Computed values

| compound | space group | method | result |
|---|---|---|---|
| La2Ir2In | C2/c | r²SCAN | formation energy -0.8 eV per atom |
| Ga₂K₃As₂ | Immm | r2SCAN+rVV10 | states at the Fermi level 0.27 per eV per atom |
| HfRh₂Ba₃O₉ | P-3m1 | r²SCAN | elastic constant (C11) 292 GPa; elastic constant (C12) 118 GPa; elastic constant (C13) 110 GPa; elastic constant (C33) 294 GPa; elastic constant (C44) 78.5 GPa; elastic constant (C14) 8.6 GPa |
| Rb3LiCd2F9 | P-3m1 | r²SCAN | mean Bader charge (Rb) 0.91 e; mean Bader charge (Li) 0.93 e; mean Bader charge (Cd) 1.56 e; mean Bader charge (F) -0.75 e |